First-principles data

Within MACE-MPA-0 (machine-learned potential), FeNbO$_6$Ta (Cm, monoclinic) is found to have a transverse speed of sound in a polycrystal of 2.731 km/s and an elastic Debye temperature of 386.8 K. Within PET-OMat-S+D3(BJ) (machine-learned potential), Cd$_3$Hg$_2$S$_2$Se$_4$Zn (P1, triclinic) is found to have a transverse speed of sound in a polycrystal of 1.624 km/s and an elastic Debye temperature of 182.3 K. Within PET-OMat-S (machine-learned potential), Ba$_2$MoO$_6$W (Fm$\bar{3}$m, cubic) is found to have a transverse speed of sound in a polycrystal of 2.422 km/s and an elastic Debye temperature of 332.6 K. Ba$_4$CuF$_4$FeO$_4$ (Cmmm, orthorhombic) was studied in SevenNet-l3i5 (machine-learned potential), where its transverse speed of sound in a polycrystal equals 2.456 km/s and its elastic Debye temperature equals 318.4 K. Cd$_2$SSeTeZn (Cm, monoclinic) was studied in Stillinger-Weber (force field), where its transverse speed of sound in a polycrystal equals 2.314 km/s and its elastic Debye temperature equals 257.1 K. Within DFT-PBEsol, Fe3Pt2Ni (P4/mmm) is found to have a transverse speed of sound in a polycrystal of 2.859 km/s and an elastic Debye temperature of 407.9 K. Within PET-OMat-S (machine-learned potential), AgIrNi$_5$Pt (I2$_1$2$_1$2$_1$, orthorhombic) is found to have a transverse speed of sound in a polycrystal of 2.378 km/s and an elastic Debye temperature of 339.4 K. Within SevenNet-l3i5 (machine-learned potential), Cu$_4$Pd$_8$Sc$_3$Y (Immm, orthorhombic) is found to have a transverse speed of sound in a polycrystal of 2.035 km/s and an elastic Debye temperature of 270.6 K. I$_4$NbSe$_{48}$Ta$_{11}$ (P2, monoclinic) was studied in DFT-PBEsol, where its transverse speed of sound in a polycrystal equals 1.136 km/s and its elastic Debye temperature equals 127.9 K. Within PET-OMAD-S (machine-learned potential), BaSr2Y3Ag3In3 (Imm2) is found to have a transverse speed of sound in a polycrystal of 1.331 km/s and an elastic Debye temperature of 147.9 K. Within PET-OMat-S (machine-learned potential), K4NiPdTe4 (C2/m) is found to have a transverse speed of sound in a polycrystal of 1.516 km/s and an elastic Debye temperature of 158.0 K. Within DFT-r2SCAN, Mn3CdGe2 (P6/mmm) is found to have a transverse speed of sound in a polycrystal of 2.550 km/s and an elastic Debye temperature of 324.9 K. Co3NiCu4 (Fmm2) was studied in EAM (force field), where its transverse speed of sound in a polycrystal equals 2.655 km/s and its elastic Debye temperature equals 391.7 K. Within PET-OMat-S+D3(BJ) (machine-learned potential), As$_2$Cd$_2$PSbSi$_2$ (C2, monoclinic) is found to have a transverse speed of sound in a polycrystal of 2.509 km/s and an elastic Debye temperature of 287.3 K. Nb2WSi4Ge2 (C2) was studied in PET-OMAD-S (machine-learned potential), where its transverse speed of sound in a polycrystal equals 3.864 km/s and its elastic Debye temperature equals 521.9 K. Within PET-OMat-S (machine-learned potential), CuFe$_4$Ni$_3$ (Cmmm, orthorhombic) is found to have a transverse speed of sound in a polycrystal of 3.047 km/s and an elastic Debye temperature of 451.0 K. Ta3Mn3Co3AlGa2 (Imm2) was studied in DFT-PBEsol, where its transverse speed of sound in a polycrystal equals 3.241 km/s and its elastic Debye temperature equals 461.2 K. CaLi$_2$S$_6$Y$_3$ (C2/m, monoclinic) was studied in PET-OMat-S (machine-learned potential), where its transverse speed of sound in a polycrystal equals 3.297 km/s and its elastic Debye temperature equals 394.1 K. Within SevenNet-l3i5 (machine-learned potential), TaNbNi2Si2 (Pmn21) is found to have a transverse speed of sound in a polycrystal of 2.944 km/s and an elastic Debye temperature of 412.0 K. YRhZn3Cd (R3m) was studied in DFT-r2SCAN, where its transverse speed of sound in a polycrystal equals 2.569 km/s and its elastic Debye temperature equals 332.5 K. Within DFT-PBEsol, Bi$_2$O$_6$S (C2/c, monoclinic) is found to have a transverse speed of sound in a polycrystal of 2.281 km/s and an elastic Debye temperature of 324.4 K. Within MACE-MPA-0 (machine-learned potential), Au$_5$Pd$_3$Rh (Imm2, orthorhombic) is found to have a transverse speed of sound in a polycrystal of 1.622 km/s and an elastic Debye temperature of 213.0 K. Mg2ZnHg7S6Se4 (C2) was studied in PET-OMat-S (machine-learned potential), where its transverse speed of sound in a polycrystal equals 1.618 km/s and its elastic Debye temperature equals 180.7 K. As$_4$HfTiW$_2$ (Cm, monoclinic) was studied in PET-OMAD-S (machine-learned potential), where its transverse speed of sound in a polycrystal equals 2.729 km/s and its elastic Debye temperature equals 351.4 K.